Simulation summary

With HSEsol, we obtain for Ag4MgSnTe4 [Cm] a calculated band gap of 0.94 eV.

With DFT-PBE, we obtain for LaGeO2N [C2/c] (spin-restricted) a volume of 15.2 Å³/atom.

With r²SCAN+rVV10, we obtain for RbCuTe4 [P212121] a formation energy of -0.40 eV/atom.

With DD-r²SCANH with spin-orbit coupling, we obtain for Cs2TlGaH4 [Amm2] an excess of the least direct gap over the band gap by DD-r2SCANH of 0.09 eV.